Computed values

With DFT-LDA, we obtain for trigonal IrSe2 [P-3m1] an electronic DOS g(E_F) of 0.575 states/eV per atom and an average Fermi velocity of 4.660 10⁵ m/s.
Calculations on Au2BrI [Amm2] with PBEsol+D3(BJ) yield an electronic DOS g(E_F) of 0.088 states/eV per atom.
Calculations on orthorhombic VTiSi2 [Cmmm] (P = 4 GPa) with RPBE yield an electronic DOS g(E_F) of 0.654 states/eV per atom.
With GGA-PBEsol, we obtain for cubic BiHgCs2F6 [Fm-3m] (P = 2 GPa) an electronic DOS g(E_F) of 0.334 states/eV per atom.